Crystal  Space group  Case  Theory  Result
KIrS2(11-20) slab  P-3m1  11.0 Å film  HSE06  ionization potential 3.89 eV
La3Co2Si2N3(100) slab  I4/mmm  5.7 Å film  PET-OMat-S (machine-learned potential)  surface energy 1.62 J/m2
Pb3SSeTe  P21/m  -  HSE06  formation energy -0.49 eV/atom
V2Ru  -  (0001) film, about 13 Å thick ({111} on the underlying cubic axes)  HSE06  computed band gap 0.00 eV